Simulation summary

When a neutral Y vacancy (next to 8 Co, 4 P and 4 Si) in Y2Co4Si3P (P4mm) (40-atom cell) is calculated with r²SCAN (remark: doubtful: the average over energy may be far from the value at the Fermi level itself, and can even change the other way), the DOS spin polarization near E_F is 13.20 %. When a (001)-oriented surface of orthorhombic Pt6MnMg5 (Immm) (6.2 Å thick film) is calculated with GGA-PBEsol, the DOS spin polarization near E_F is 0.64 % and the max. atomic spin moment m_s is 3.674 μB. When a slab cut parallel to the (001) plane of Zn2Rh4Sr3 (~8 Å thick, indexed on the ordered crystal's axes, outermost Rh replaced by Ir) is calculated with r²SCAN, the DOS spin polarization near E_F is -34.53 % and the max. atomic spin moment m_s is 0.438 μB. We ran r²SCAN on orthorhombic AlCo8Nb3 (Pmmm) (remark: doubtful) and found that its DOS spin polarization near E_F is -40.94 % and its max. atomic spin moment m_s is 1.287 μB. When a neutral Ni vacancy (VNi) in hexagonal CuNi (P63/mmc) (36-atom simulation cell) is calculated with r²SCAN, the DOS spin polarization near E_F is -46.22 % and the max. atomic spin moment m_s is 0.510 μB. When a (110)-oriented surface of tetragonal Ni2PtFe3 (P4/mmm) (7.3 Å thick film) is calculated with HSEsol (remark: doubtful), the DOS spin polarization near E_F is -16.38 %. We ran r²SCAN on rhombohedral SnFe2ScO6 (R3) and found that its DOS spin polarization near E_F is -33.58 % and its max. atomic spin moment m_s is 3.792 μB. When a Ti-for-Zr substitution (TiZr) in cubic ZrScBa2O6 (Fm-3m) (on 1 of 4 sublattice sites) is calculated with GGA-PBEsol, the DOS spin polarization near E_F is -28.60 %, the total spin moment m_s of the cell is 3.377 μB and the max. atomic spin moment m_s is 0.196 μB. When a (110)-oriented surface of rock-salt gadolinium monophosphide (10.0 Å thick film) is calculated with HSE (remark: doubtful), the DOS spin polarization near E_F is 42.79 %. When a (100)-oriented surface of tetragonal Os2ErSi2 (I4/mmm) (4.1 Å thick film) is calculated with GGA-PBEsol, the DOS spin polarization near E_F is -51.44 % and the max. atomic spin moment m_s is 2.522 μB. When tetragonal Ga3Co4Ge (P4/mmm) is calculated with GGA-PBEsol (remark: doubtful: the average over energy may be far from the value at the Fermi level itself, and can even change the other way), the DOS spin polarization near E_F is 13.15 %. When the (010) surface of CoCu7 (P21/m) (5.0 Å film) is calculated with GGA-PBEsol (remark: doubtful), the DOS spin polarization near E_F is -37.26 %. We ran GGA-PBEsol on Mn substituting for Cu in AgCuAl6 (Fm-3m) (1 in 4) (remark: doubtful) and found that its DOS spin polarization near E_F is -3.10 %. When a (110)-oriented surface of tetragonal Al2Cu2Co (I4mm) (6.3 Å thick film) is calculated with HISS (remark: doubtful), the DOS spin polarization near E_F is 17.64 %. When a Zn-for-Co substitution (ZnCo) (site 1 of 3) in monoclinic Co4IrRu2Ti (C2/m) (on 1 of 16 sublattice sites) is calculated with HSE, the DOS spin polarization near E_F is 6.28 % and the max. atomic spin moment m_s is 2.012 μB. When Mn substituting for Ti in Ti2VAu (P42/mmc) (1 in 16) is calculated with r2SCAN+rVV10, the DOS spin polarization near E_F is 10.51 % and the max. atomic spin moment m_s is 3.244 μB.